DFT results

Q: What does PBE give for orthorhombic ordered Hf0.5Zr0.5O2(0 1 0) (Pmmn, #59) (5.4-Å-thick slab)?
A: The electron affinity is 2.29 eV.

Q: What does LDA give for orthorhombic ordered NiGe0.5Si0.5(1 1 0) (Pmm2, #25) (4.5-Å-thick slab) (remark: doubtful: it includes the strain energy of another functional's geometry)?
A: The surface energy is 1.23 J/m2.

Q: What does MACE-MPA-0 (machine-learned potential) give for trigonal ordered Cd0.5Hg0.5S0.5Se0.5(11-20) (P3m1, #156) (8.4-Å-thick slab)?
A: The surface energy is 0.16 J/m2.

Q: What does HSE06 give for an atomically thin sheet of rhombohedral GeBi2Te4 (R-3m, #166) (1-layer)?
A: The calculated band gap is 1.39 eV.
Measurements on bulk GeBi2Te4 (R-3m) find a band gap of 0.2 eV (0 K).

Q: What does vdW-DF2 give for a sheet of NbMoSe4 (Pmmn) (1 layer)?
A: The calculated band gap is 0.00 eV.

Q: What does PBE give for a N atom occupying an O lattice site in tetragonal MgO (I4/mmm, #139) (-1.2% biaxial strain in the (001) plane, 1/16 doping)?
A: The substitution energy is 6.02 eV.

Task: estimate the PBEsol result for a substitutional Sn dopant in face-centered cubic Mg (substituted fraction x = 1/27).
Answer: lattice constant a 4.489 Å, mean distance from the doped site to its 12 nearest neighbours 3.161 Å and change in volume per atom 0.025 %

Task: estimate the LDA result for a Sb atom occupying a S lattice site in trigonal PtSTe (P3m1, #156) (16.7% Sb substitution).
Answer: density of states within about 0.4 eV of the Fermi level 0.299 states/eV per atom

Task: estimate the LDA result for a (0001) surface slab of Fe (roughly 10 Å in thickness, outermost Fe sites occupied by Co) (remark: doubtful).
Answer: magnetic moment 0.74 μB/atom

Q: What does r²SCAN give for a Pb atom occupying a Mo lattice site (next to 4 Mo and 4 W) in monoclinic WMo2 (C2/m, #12) (substituted fraction x = 1/24)?
A: The density of states within about 0.4 eV of the Fermi level is 0.525 states/eV per atom.

Q: What does HSE06@PBE give for an atomically thin sheet of P?
A: The electron affinity is 3.96 eV.

Task: estimate the PBEsol result for the (100) surface of Nb2C (Pnma) (21.7 Å film).
Answer: surface energy 3.41 J/m2

Task: estimate the SevenNet-0 (machine-learned potential) result for orthorhombic LaInO3(0 0 1) (Pnma, #62) (11.5-Å-thick slab).
Answer: surface energy 0.96 J/m2

Q: What does r²SCAN give for orthorhombic Ba2CaZr3O9 (Amm2, #38) (remark: doubtful: it includes the strain energy of another functional's geometry)?
A: The formation energy is -3.57 eV/atom.

Task: estimate the LDA result for monoclinic W3TaMo2B2P2 (Pm, #6) (remark: doubtful: it includes the strain energy of another functional's geometry).
Answer: formation energy -0.34 eV/atom

Task: estimate the LDA result for the (11-20) surface of GaAlSb2 (R3m) (4.3 Å film).
Answer: electron affinity 4.01 eV

Q: What does PET-MAD-S 1.6+D3(BJ) (machine-learned potential) give for a neutral Bi vacancy (site 1 of 3) in monoclinic Bi3SbTe6 (Cm, #8) (30-site supercell, all Δμ = 0 relative to the elemental phases)?
A: The formation energy is 2.35 eV.

Task: estimate the PBE+D3 result for In4TeSe2S (P3m1).
Answer: calculated widest gap near the Fermi level 0.272 eV and calculated gap between filled and empty levels 0.272 eV

Task: estimate the PBE result for cubic Te(0 0 1) (Pm-3m, #221) (16.0-Å-thick slab).
Answer: density of states within about 0.2 eV of the Fermi level 0.628 states/eV per atom

Q: What does r²SCAN+rVV10 give for a sheet of r-BN (R3m) (2 layers) (remark: doubtful)?
A: The ionization potential is 5.98 eV.

Q: What does PBEsol give for trigonal InAlNSb(11-20) (P3m1, #156) (3.9-Å-thick slab)?
A: The mean distance to the nearest neighbour is 2.068 Å, the distance between the film's outermost nuclei is 3.297 Å and the shortest distance between two atoms is 1.786 Å.

Task: estimate the MACE-MPA-0 (machine-learned potential) result for ZnSn2O5 (Cmcm).
Answer: volume 13.5 Å³/atom

Q: What does PBEsol give for an In atom occupying a Cd lattice site in rhombohedral ordered Cd0.5Hg0.5Te (R3m, #160) (14.3% In substitution) (remark: doubtful)?
A: The lattice constant a is 4.623 Å and the lattice constant c is 22.58 Å.

Task: estimate the PET-OMat-S (machine-learned potential) result for the (010) surface of NiCu2 (Immm) (7.0 Å film).
Answer: surface energy 1.90 J/m2

Q: What does PBE give for Sn substituting for As in LiFeAs (P4/nmm) (1 in 8) (remark: doubtful)?
A: The substitution energy is 1.51 eV.

Q: What does PBE give for a (010) surface slab of ordered PtGe0.5Si0.5 (approximately 12 Å thick, indexed in the ordered unit cell, with Pb on the outermost Ge sites)?
A: The density of states within about 0.2 eV of the Fermi level is 0.426 states/eV per atom.

Task: estimate the PBE+D3(BJ) result for a sheet of HfZrSeS5 (Pm) (1 layer).
Answer: cleavage energy 0.39 J/m2

Task: estimate the LDA result for a Sb atom occupying a Te lattice site in cubic PbTe (Fm-3m, #225) (substituted fraction x = 1/16) (remark: doubtful).
Answer: substitution energy 1.09 eV

Q: What does PBEsol give for a neutral Ba vacancy in hexagonal BaAlBO3F2 (P-62c, #190) (48-site supercell, all Δμ = 0 relative to the elemental phases)?
A: The formation energy is 11.66 eV.

Q: What does PBEsol give for rhombohedral ordered Sn0.25Ge0.75Te (R3m, #160) (remark: doubtful: the gap is so narrow that the bands may be crossed or inverted)?
A: The calculated band gap is 0.03 eV.

Task: estimate the PBE result for hexagonal Co2PBr(11-20) (P-6m2, #187) (4.9-Å-thick slab).
Answer: electron affinity 5.23 eV

Task: estimate the LDA result for a neutral Ga vacancy (site 3 of 4) in triclinic InGa2As3 (P1, #1) (24-site supercell, all Δμ = 0 relative to the elemental phases) (remark: doubtful).
Answer: formation energy 3.00 eV